Computed values

PET-OMat-S (machine-learned potential) gives the cementite-type Cr3C(010) surface (16.5 Å thin film) a specific surface energy of 3.22 J m⁻².
rev-vdW-DF2 predicts that the Ir5W4Mg(110) surface [P4/mmm] (7.9 Å thin film) (remark: doubtful: it includes the strain energy of another functional's geometry) has a specific surface energy of 3.40 J m⁻².
DFT (PBEsol) gives the Pt5Fe(10-10) surface [P-62m] (16.5 Å thin film) a specific surface energy of 2.38 J m⁻².
PET-OMat-S (machine-learned potential) gives the (010) surface of Ba2TiS3Se [Immm] (7.3 Å film) a specific surface energy of 0.40 J m⁻².
HSE06 hybrid DFT gives the Pb4S3Se(010) surface [Pmmn] (9.0 Å thin film) a specific surface energy of 0.21 J m⁻².
DFT-LDA gives the Sc4CNO2(100) surface [I4/mmm] (11.2 Å thin film) (remark: doubtful: it includes the strain energy of another functional's geometry) a specific surface energy of 1.40 J m⁻².
SevenNet-0 (machine-learned potential) predicts that the NiPdCo2(11-20) surface [P-6m2] (6.4 Å thin film) has a specific surface energy of 1.91 J m⁻².
PET-OMAD-S (machine-learned potential) predicts that the AlZn2Sc2(100) surface [P4/mbm] (13.4 Å thin film) has a specific surface energy of 1.46 J m⁻².